A (110) slab of InCu2Gd (about 9 Å thick, with Hf for the outermost Gd) was studied in DFT-PBEsol, where its avg. NN distance rNN equals 2.713 angstrom, its separation of the outermost nuclei along the surface normal equals 7.004 angstrom and its distance from a substituent to the closest unsubstituted atom of the slab equals 2.601 angstrom.

The (100) surface of CsAc2F7 (Cmmm) (7.8 Å film) was studied in hybrid DFT (HSE06), where its avg. NN distance rNN equals 2.467 angstrom, its slab thickness d between the centres of the outermost atoms equals 6.825 angstrom and its smallest interatomic separation equals 2.325 angstrom.

The (110) surface of AuSn4Sb (C2/c) (11.4 Å film) was studied in DFT-PBEsol, where its avg. NN distance rNN equals 2.825 angstrom, its slab thickness d between the centres of the outermost atoms equals 8.985 angstrom and its smallest interatomic separation equals 2.712 angstrom.

Within r2SCAN+D3(BJ), a 2D form of tetragonal NbSiSe (P4/nmm) (1 layer) is found to have an avg. NN distance rNN of 2.584 angstrom, a separation of the outermost nuclei along the surface normal of 6.455 angstrom and a unit-cell parameter a of 3.416 angstrom.

Within hybrid DFT (HSE06), the (010) facet of monoclinic GaIn2P2Sb (Cm) (6.3 Å film) is found to have an avg. NN distance rNN of 2.473 angstrom, a slab thickness d between the centres of the outermost atoms of 5.048 angstrom and a smallest interatomic separation of 2.321 angstrom.

The (110) facet of tetragonal La2AsSb (P4/mmm) (12.6 Å film) was studied in DFT (r2SCAN), where its avg. NN distance rNN equals 3.104 angstrom, its slab thickness d between the centres of the outermost atoms equals 9.938 angstrom and its smallest interatomic separation equals 2.988 angstrom.

Within DFT (r2SCAN), the (110) surface of TaW4Ir5 (P4/mmm) (5.9 Å film) is found to have an avg. NN distance rNN of 2.692 angstrom, a slab thickness d between the centres of the outermost atoms of 4.056 angstrom and a smallest interatomic separation of 2.652 angstrom.

Within DFT (r2SCAN), the (11-20) surface of Ta2N (P-31m) (5.3 Å film) is found to have an avg. NN distance rNN of 2.075 angstrom, a slab thickness d between the centres of the outermost atoms of 3.985 angstrom and a smallest interatomic separation of 2.038 angstrom.

The (010) facet of triclinic PbCuAsO4 (P-1) (11.4 Å film) was studied in DFT (r2SCAN), where its avg. NN distance rNN equals 1.807 angstrom, its slab thickness d between the centres of the outermost atoms equals 10.01 angstrom and its smallest interatomic separation equals 1.665 angstrom.

Within DFT (r2SCAN), the (11-20) facet of hexagonal RuWB4 (P-6m2) (5.8 Å film) is found to have an avg. NN distance rNN of 1.871 angstrom, a slab thickness d between the centres of the outermost atoms of 4.211 angstrom and a smallest interatomic separation of 1.673 angstrom.

The (010) facet of monoclinic TiLu2MgO6 (P21/c) (11.1 Å film) was studied in hybrid DFT (HSE06), where its avg. NN distance rNN equals 1.981 angstrom, its slab thickness d between the centres of the outermost atoms equals 10.04 angstrom and its smallest interatomic separation equals 1.804 angstrom.

The (010) facet of monoclinic Cd3MgS2Te2 (Cm) (6.5 Å film) was studied in hybrid DFT (HSE06), where its avg. NN distance rNN equals 2.548 angstrom, its slab thickness d between the centres of the outermost atoms equals 5.016 angstrom and its smallest interatomic separation equals 2.379 angstrom.